Computed values

Sn-substituted Pca2₁ ZrO₂, 6.25% of cation sites, (001)-oriented film at 0% epitaxial strain, biaxial, one Zr₃₀Sn₂O₆₄ special quasirandom structure, uniform switching in which polar layers become spacers and vice versa
functional: r2SCAN+rVV10
mean anion displacement relative to the cations: 0.557 Å
path-averaged effective charge of an anion: -1.96 e

polar orthorhombic (Pca21) Hf0.5Zr0.5O2 with Sc on 9.38% of the cation sites and P on 9.38% of the cation sites, stress-free, one quasi-random Hf13Zr13Sc3P3O64 cell, uniform polarization reversal with oxygen crossing the cation planes, through Pbcm
functional: r2SCAN+rVV10
mean anion displacement relative to the cations: 0.836 Å
path-averaged effective charge of an anion: -2.07 e

calcium- and titanium-codoped wurtzite Al₀.₇₅Sc₀.₂₅N, with 8.33% and 8.33% of cation sites occupied, respectively, 0 GPa, one Al₂₈Sc₁₂Ti₄Ca₄N₄₈ quasirandom supercell, spatially uniform +P to −P switching through P6_3/mmc
functional: r2SCAN+rVV10
mean anion displacement relative to the cations: 1.027 Å
path-averaged effective charge of an anion: -3.07 e

vacancy-compensated Sr-doped Pca2₁ Hf₀.₅Zr₀.₅O₂, Sr on 3.12% of cation sites and vacancies on 1.56% of O sites, (001)-oriented film at +2% epitaxial strain, biaxial, one Zr₁₆Hf₁₅SrO₆₃ special quasirandom structure, uniform switching in which polar layers become spacers and vice versa
functional: r2SCAN+rVV10
mean anion displacement relative to the cations: 0.491 Å
path-averaged effective charge of an anion: -1.88 e

polar orthorhombic (Pca21) HfO2 with Y on 6.25% of the cation sites and compensating vacancies on 1.56% of the O sites, (001) film at -3% biaxial strain, one quasi-random Hf30Y2O63 cell, uniform polarization reversal with oxygen crossing the cation planes, through Pbcm
functional: r2SCAN+rVV10
mean anion displacement relative to the cations: 0.694 Å
path-averaged effective charge of an anion: -1.95 e

Gd- and F-doped o-ZrO₂ (Pca2₁), Gd on 12.5% of cation sites and F on 6.25% of anion sites, zero stress, single Zr₂₈Gd₄O₆₀F₄ SQS, homogeneous polarization switching via the tetragonal phase
functional: r2SCAN+rVV10
remark: the tetragonal structure is distorted
mean anion displacement relative to the cations: 0.553 Å
path-averaged effective charge of an anion: -1.85 e

La,Y-codoped polar orthorhombic (Pca2_1) HfO₂ with La on 3.12% and Y on 3.12% of the cation sites and compensating vacancies on 1.56% of the O sites, zero stress, single Hf₃₀LaYO₆₃ SQS, homogeneous polarization switching via the tetragonal phase
functional: r2SCAN+rVV10
remark: the tetragonal structure is distorted
mean anion displacement relative to the cations: 0.533 Å
path-averaged effective charge of an anion: -1.95 e

polar Pca2₁ phase of Hf₀.₅Zr₀.₅O₂ with 6.25 cat.% Y and 6.25 cat.% Ta, biaxially strained (0%) (001) film, single Hf₁₄Zr₁₄Y₂Ta₂O₆₄ SQS, coherent polarization reversal, O-crossing path through Pbcm (cation planes traversed)
functional: r2SCAN+rVV10
mean anion displacement relative to the cations: 0.700 Å
path-averaged effective charge of an anion: -2.03 e